DFT results

Calculations on Sr12PbBi5PtSc5O36 (P1) with r2SCAN with spin-orbit coupling yield a valence-band-edge spin splitting calculated with r²SCAN of 1 meV, a coefficient of the k-linear term in the valence-band-edge spin splitting calculated with r2SCAN of 0.02 eV Å, a Rashba character of the spin texture around the valence band maximum in r²SCAN of 0.00 %, a r²SCAN spin-splitting energy ΔE at the CBM of 0.000 meV and a r2SCAN k-linear spin-splitting coefficient at the CBM of 0.01 eV Å.
Calculations on Cs2Ca2BiSb (P4mm) with r2SCAN with spin-orbit coupling yield a valence-band-edge spin splitting calculated with r²SCAN of 0.000 meV, a coefficient of the k-linear term in the valence-band-edge spin splitting calculated with r2SCAN of 0.00 eV Å, a Rashba character of the spin texture around the valence band maximum in r²SCAN of 0.00 %, a r²SCAN spin-splitting energy ΔE at the CBM of 0.000 meV and a r2SCAN k-linear spin-splitting coefficient at the CBM of 0.04 eV Å.
With r2SCAN with spin-orbit coupling, we obtain for La3Cu3Bi4 (I-43d) a valence-band-edge spin splitting calculated with r²SCAN of 2 meV, a r²SCAN spin-splitting energy ΔE at the CBM of 5 meV and a ΔE_valley (VBM, r2SCAN) of 0.000 meV.
Calculations on Mg27Te16Se7S4 (F-43m) with r2SCAN with spin-orbit coupling yield a valence-band-edge spin splitting calculated with r²SCAN of 0.000 meV, a r²SCAN spin-splitting energy ΔE at the CBM of 0.000 meV, a r2SCAN k-linear spin-splitting coefficient at the CBM of 0.00 eV Å, a Rashba-like share of the spin pattern at the bottom of the conduction band (r2SCAN meta-GGA) of 0.00 % and a ΔE_valley (VBM, r2SCAN) of 0.000 meV.
With r2SCAN with spin-orbit coupling, we obtain for Cs2PtTe2S (P-1) a valence-band-edge spin splitting calculated with r²SCAN of 0.000 meV, a coefficient of the k-linear term in the valence-band-edge spin splitting calculated with r2SCAN of 0.00 eV Å, a Rashba character of the spin texture around the valence band maximum in r²SCAN of 0.00 %, a r²SCAN spin-splitting energy ΔE at the CBM of 0.000 meV and a r2SCAN k-linear spin-splitting coefficient at the CBM of 0.00 eV Å.